Computed values

r²SCAN run on cubic Y2O3 (Ia-3), Ni on Y's site, on the Y site with 6 O neighbours at a mean 2.28 Å, net spin 0 μB at charge +1 and 1 μB at charge 0 (remark: a lower electronic state was found; the host also self-traps holes; such barriers missed their lab check, and real ones can be far lower) finished: classical capture barrier from the configuration-coordinate curves (hole capture at charge 0) = 0.01 eV, Marcus capture barrier (hole capture at charge 0) = 0.01 eV
DD-r2SCAN run on anatase (titania), Al incorporated on the Ti sublattice (Al(Ti)), N↑ − N↓ equivalent to 2 μB at q = +1 and 1 μB at q = 0 (remark: the same atoms are lower as another defect; from an extrapolated curve; such barriers missed their lab check, and real ones can be far lower) finished: classical capture barrier from the configuration-coordinate curves (electron capture at charge +1) = 0.56 eV, Marcus capture barrier (electron capture at charge +1) = 0.71 eV
DD-r2SCAN run on monoclinic zirconium dioxide, Se incorporated on the O sublattice (Se(O)), at the O site with 3 Zr neighbors (average distance 2.09 Å), spin moment 0 μB in the +2 charge state and 1 μB in the +1 charge state, with the +2 charge state in a metastable structure (remark: it has rearranged away from the named sites; one charge is never the lowest (negative U); the host also self-traps holes; such barriers missed their lab check, and real ones can be far lower) finished: classical capture barrier from the configuration-coordinate curves (hole capture at charge +1) = 0.19 eV, Marcus capture barrier (hole capture at charge +1) = 0.11 eV
r²SCAN run on zinc-blende GaAs (F-43m), interstitial Ta, net spin 2 μB at charge +1 and 1 μB at charge 0 (remark: the carrier changes its orbital on the way; one charge would lose its carrier to a band; from an extrapolated curve; such barriers missed their lab check, and real ones can be far lower) finished: classical capture barrier from the configuration-coordinate curves (hole capture at charge 0) = 1.24 eV
r²SCAN run on α-aluminum oxide (R-3c), As incorporated on the O sublattice (As(O)), N↑ − N↓ equivalent to 0 μB at q = +5 and 1 μB at q = +4 (remark: it has rearranged away from the named sites; an unsure charge correction; such barriers missed their lab check, and real ones can be far lower) finished: classical capture barrier from the configuration-coordinate curves (hole capture at charge +4) = 0.01 eV, Marcus capture barrier (hole capture at charge +4) = 0.01 eV
r²SCAN run on antiferrodistortive STO, vanadium incorporated on the Ti sublattice, N↑ − N↓ equivalent to 1 μB at q = 0 and 2 μB at q = -1 (remark: depends on the cell's size; may include a distortion of the host itself; from an extrapolated curve; such barriers missed their lab check, and real ones can be far lower) finished: classical capture barrier from the configuration-coordinate curves (hole capture at charge -1) = 0.91 eV
HISS run on sinoite (disilicon dinitride oxide), P incorporated on the Si sublattice (P(Si)), N↑ − N↓ equivalent to 0 μB at q = +1 and 1 μB at q = 0 (remark: one charge is never the lowest (negative U); the carrier changes its orbital on the way; from an extrapolated curve; such barriers missed their lab check, and real ones can be far lower) finished: classical capture barrier from the configuration-coordinate curves (electron capture at charge +1) = 0.17 eV, Marcus capture barrier (electron capture at charge +1) = 0.18 eV, Marcus capture barrier (hole capture at charge 0) = 1.00 eV
DD-r2SCAN run on zinc-blende SiGe (F-43m), Si vacancy next to B incorporated on the Si sublattice (V(Si)–B(Si)), ordered compound, not a random alloy, M_tot(q = -2) = 1 μB, M_tot(q = -3) = 0 μB (remark: the spin is unsure; the same atoms are lower as another defect; a lower electronic state was found; the pair isn't bound at some charges; a real capture probably passes through an excited state; from an extrapolated curve; such barriers missed their lab check, and real ones can be far lower) finished: classical capture barrier from the configuration-coordinate curves (hole capture at charge -3) = 1.60 eV
r²SCAN run on wurtzite gallium(III) nitride, N vacancy next to Mg incorporated on the Ga sublattice (V(N)–Mg(Ga)), N↑ − N↓ equivalent to 1 μB at q = +1 and 0 μB at q = 0 (remark: one charge is never the lowest (negative U); such barriers missed their lab check, and real ones can be far lower) finished: classical capture barrier from the configuration-coordinate curves (electron capture at charge +1) = 0.43 eV, classical capture barrier from the configuration-coordinate curves (hole capture at charge 0) = 0.09 eV
HISS run on rutile SnO2 (P42/mnm), Cr on Sn's site, net spin 1 μB at charge +1 and 2 μB at charge 0 (remark: the spin is unsure; such barriers missed their lab check, and real ones can be far lower) finished: classical capture barrier from the configuration-coordinate curves (electron capture at charge +1) = 1.22 eV, Marcus capture barrier (electron capture at charge +1) = 1.73 eV, classical capture barrier from the configuration-coordinate curves (hole capture at charge 0) = 0.06 eV, Marcus capture barrier (hole capture at charge 0) = 0.08 eV
HISS run on HfZrO4 (Pc), N on O's site, on the O site with 2 Hf + 2 Zr neighbours at a mean 2.19 Å, net spin 1 μB at charge +6 and 0 μB at charge +5 (remark: it has rearranged away from the named sites; one charge is never the lowest (negative U); an unsure charge correction; a lower structure may be missing; the host also self-traps holes; such barriers missed their lab check, and real ones can be far lower) finished: classical capture barrier from the configuration-coordinate curves (hole capture at charge +5) = 0.13 eV
DD-r2SCAN run on 3C-silicon carbide, Au incorporated on the Si sublattice (Au(Si)), N↑ − N↓ equivalent to 1 μB at q = +2 and 2 μB at q = +1 (remark: such barriers missed their lab check, and real ones can be far lower) finished: classical capture barrier from the configuration-coordinate curves (hole capture at charge +1) = 0.00 eV, Marcus capture barrier (hole capture at charge +1) = 0.00 eV
DD-r2SCAN run on wurtzite zinc(II) oxide, Au incorporated on the Zn sublattice (Au(Zn)), N↑ − N↓ equivalent to 1 μB at q = +2 and 0 μB at q = +1 (remark: such barriers missed their lab check, and real ones can be far lower) finished: classical capture barrier from the configuration-coordinate curves (electron capture at charge +2) = 1.40 eV, Marcus capture barrier (electron capture at charge +2) = 1.75 eV, classical capture barrier from the configuration-coordinate curves (hole capture at charge +1) = 0.01 eV, Marcus capture barrier (hole capture at charge +1) = 0.01 eV
DD-r2SCAN run on alpha-germanium, substitutional S dopant next to a substitutional Al dopant (S(Ge)–Al(Ge)), N↑ − N↓ equivalent to 1 μB at q = 0 and 0 μB at q = -1 (remark: it has rearranged away from the named sites; one vibration describes it poorly; such barriers missed their lab check, and real ones can be far lower) finished: classical capture barrier from the configuration-coordinate curves (electron capture at charge 0) = 0.07 eV
HSE06 run on beta-silicon nitride, C incorporated on the N sublattice next to B incorporated on the Si sublattice (C(N)–B(Si)), N site with 3 Si ligands, mean bond length 1.73 Å, net spin moment 0 μB when the charge is 0 and 1 μB when it is -1 (remark: from an extrapolated curve; such barriers missed their lab check, and real ones can be far lower) finished: classical capture barrier from the configuration-coordinate curves (electron capture at charge 0) = 0.04 eV
HSE06 run on beta-gallium(III) oxide (C2/m), O vacancy next to N incorporated on the O sublattice (V(O)–N(O)), 3-fold Ga-coordinated O site (mean distance 1.91 Å) and 4-fold Ga-coordinated O site (mean distance 2.01 Å), total magnetic moment 0 μB for q = +1 and 1 μB for q = 0, metastable configuration for q = +1 (remark: one charge is never the lowest (negative U); one vibration describes it poorly; the host also self-traps holes; such barriers missed their lab check, and real ones can be far lower) finished: classical capture barrier from the configuration-coordinate curves (hole capture at charge 0) = 0.87 eV
r²SCAN run on monoclinic InGaZnO4 (IGZO) (P2/m), F interstitial defect next to a F interstitial defect (F(i)–F(i)), ordered cation arrangement, net magnetization 0 μB (q = 0), 1 μB (q = -1), local-minimum rather than ground-state structure for q = 0 (remark: it has rearranged away from the named sites; one charge is never the lowest (negative U); one vibration describes it poorly; such barriers missed their lab check, and real ones can be far lower) finished: classical capture barrier from the configuration-coordinate curves (electron capture at charge 0) = 1.47 eV
r²SCAN run on alpha-quartz silicon dioxide, Li interstitial defect next to Mg incorporated on the Si sublattice (Li(i)–Mg(Si)), total magnetic moment 1 μB for q = +2 and 2 μB for q = +1, metastable configuration at q = +1 (remark: it has rearranged away from the named sites; the same atoms are lower as another defect; a lower electronic state was found; one vibration describes it poorly; one charge would lose its carrier to a band; from an extrapolated curve; such barriers missed their lab check, and real ones can be far lower) finished: classical capture barrier from the configuration-coordinate curves (electron capture at charge +2) = 0.71 eV, Marcus capture barrier (electron capture at charge +2) = 0.68 eV, Marcus capture barrier (hole capture at charge +1) = 1.02 eV
DD-r2SCAN run on bixbyite scandia, O vacancy (V(O)), N↑ − N↓ equivalent to 0 μB at q = 0 and 1 μB at q = -1 (remark: such barriers missed their lab check, and real ones can be far lower) finished: classical capture barrier from the configuration-coordinate curves (electron capture at charge 0) = 0.00 eV, Marcus capture barrier (electron capture at charge 0) = 0.00 eV
r²SCAN run on wurtzite AlN (P63mc), C on Al's site, net spin 0 μB at charge -1 and 1 μB at charge -2, in a metastable form at charge -1 (remark: it has rearranged away from the named sites; one charge is never the lowest (negative U); one vibration describes it poorly; such barriers missed their lab check, and real ones can be far lower) finished: classical capture barrier from the configuration-coordinate curves (electron capture at charge -1) = 0.57 eV
HSE06 run on rhombohedral LaAlO3 (R-3c), Fe on Al's site, net spin 3 μB at charge +2 and 2 μB at charge +1 (remark: the spin is unsure; such barriers missed their lab check, and real ones can be far lower) finished: classical capture barrier from the configuration-coordinate curves (hole capture at charge +1) = 0.01 eV, Marcus capture barrier (hole capture at charge +1) = 0.01 eV
HISS run on diamond cubic silicon (Fd-3m), substitutional Zn dopant next to a substitutional Al dopant (Zn(Si)–Al(Si)), N↑ − N↓ equivalent to 1 μB at q = 0 and 0 μB at q = -1 (remark: such barriers missed their lab check, and real ones can be far lower) finished: classical capture barrier from the configuration-coordinate curves (electron capture at charge 0) = 1.23 eV
r²SCAN run on monoclinic hafnia (P21/c), N incorporated on the O sublattice next to N incorporated on the O sublattice (N(O)–N(O)), 4-fold Hf-coordinated O site (mean distance 2.20 Å) and 4-fold Hf-coordinated O site (mean distance 2.20 Å), total magnetic moment 0 μB for q = 0 and 1 μB for q = -1, metastable configuration for q = 0 (remark: one charge is never the lowest (negative U); a lower electronic state was found; the carrier changes its orbital on the way; the host also self-traps holes; such barriers missed their lab check, and real ones can be far lower) finished: classical capture barrier from the configuration-coordinate curves (hole capture at charge -1) = 0.00 eV, Marcus capture barrier (hole capture at charge -1) = 0.04 eV
HSE06 run on c-boron nitride, Mn incorporated on the B sublattice (Mn(B)), N↑ − N↓ equivalent to 2 μB at q = +2 and 1 μB at q = +1 (remark: such barriers missed their lab check, and real ones can be far lower) finished: classical capture barrier from the configuration-coordinate curves (hole capture at charge +1) = 0.00 eV, Marcus capture barrier (hole capture at charge +1) = 0.00 eV